Computed values

PtSb2Zr6 (P-62m, hexagonal), neutral point defect V(Pt), Pt-rich limit by DFT-r2SCAN → formation energy 3.74 eV
CNbV (P3m1, trigonal), neutral point defect Vac(C), C-rich limit by DFT-r2SCAN → formation energy 2.90 eV
Pt3In2 (Pmma), neutral Pt vacancy, Pt-rich by DFT-r2SCAN → formation energy 0.33 eV
CuLaSrTe3 (Pnma, orthorhombic), neutral point defect V(Te), Te-rich limit by DFT-r2SCAN → formation energy 3.44 eV
MgAl2O4 spinel (Fd-3m), neutral O vacancy, O-rich by DFT-PBEsol → formation energy 6.69 eV
LiMn2Pt5 (Cmmm, orthorhombic), neutral point defect V(Mn), Mn-rich limit by DFT-r2SCAN → formation energy 2.76 eV
FeRh3Al4 (P4/mmm), neutral Fe vacancy, Fe-rich by DFT-r2SCAN → formation energy 0.68 eV
Bi8Co7Zr8 (F-43m, cubic), neutral point defect V(Zr), Zr-rich limit by DFT-r2SCAN → formation energy 0.46 eV
Ca15PoS14 (P6_3/mmc, hexagonal), neutral point defect V(S), S-rich limit by DFT-r2SCAN → formation energy 5.37 eV
Ba4Ru3O10 (Cmce), neutral O vacancy, O-rich by DFT-r2SCAN → formation energy 3.56 eV
Li2PbTeO6 (R3), neutral O vacancy, O-rich by r²SCAN+rVV10 → formation energy 1.97 eV
Cr3Mg2N5 (R-3m, rhombohedral), neutral point defect V(N), N-rich limit by DFT-r2SCAN → formation energy 0.53 eV
K3LiMo3Se5 (P-1, triclinic), neutral point defect V(Se), Se-rich limit by DFT-r2SCAN → formation energy 3.22 eV
Cu3KS4W (P2_1, monoclinic), neutral point defect V(Cu), Cu-rich limit by DFT-r2SCAN → formation energy 1.03 eV
Ca4Sb2Te (I-42d), neutral Te vacancy, Te-rich by r²SCAN+rVV10 → formation energy 4.40 eV
Ge4Hf3Pt4Sc (P-43m, cubic), neutral point defect V(Hf), Hf-rich limit by DFT-r2SCAN → formation energy 4.43 eV
AlRu6Si2Ti3 (Immm, orthorhombic), neutral point defect V(Ti), Ti-rich limit by DFT-r2SCAN → formation energy 4.41 eV
N33Sc7TaTi22W3 (Cm, monoclinic), neutral point defect V(N), N-rich limit by DFT-r2SCAN → formation energy 0.85 eV
Al2Ir2La3O12Sr (R-3, rhombohedral), neutral point defect V(O), O-rich limit by DFT-r2SCAN → formation energy 3.88 eV
BeGa2O4 (Pnma, orthorhombic), neutral point defect V(O), O-rich limit by DFT-HSE06 → formation energy 5.49 eV
C3Sc2V2 (C2/m, monoclinic), neutral point defect Vac(C), C-rich limit by DFT-r2SCAN → formation energy 1.85 eV
As6In2Sr9Te3 (C2/m, monoclinic), neutral point defect V(Te), Te-rich limit by r²SCAN+rVV10 → formation energy 4.33 eV
AgBaKSnTe4 (I222, orthorhombic), neutral point defect V(Ag), Ag-rich limit by DFT-r2SCAN → formation energy 0.80 eV
GeNbRu (Pnma, orthorhombic), neutral point defect V(Ru), Ru-rich limit by DFT-r2SCAN → formation energy 1.18 eV
F6NO2Sb (Cmmm, orthorhombic), neutral point defect V(Sb), Sb-rich limit by r²SCAN+rVV10 → formation energy 16.94 eV
MgNZr3 (Pm-3m, cubic), neutral point defect V(N), N-rich limit by DFT-r2SCAN → formation energy 4.61 eV
BiTe2ThY (R3m, rhombohedral), neutral point defect V(Te), Te-rich limit by r²SCAN+D4 → formation energy 3.29 eV
TaW2Ga2B4 (Immm), neutral Ga vacancy, Ga-rich by DFT-r2SCAN → formation energy -0.29 eV
AgPt2Se3 (P-3m1, trigonal), neutral point defect V(Ag), Ag-rich limit by r²SCAN+rVV10 → formation energy 0.91 eV
As2CdMgSeSr2 (P2/m, monoclinic), neutral point defect V(Se), Se-rich limit by DFT-r2SCAN → formation energy 5.09 eV
Pt7Sc (Fm-3m, cubic), neutral point defect V(Pt), Pt-rich limit by DFT-PBEsol → formation energy 1.38 eV
B23BeMg8Rh4 (Pm, monoclinic), neutral point defect V(Mg), Mg-rich limit by DFT-r2SCAN → formation energy 2.40 eV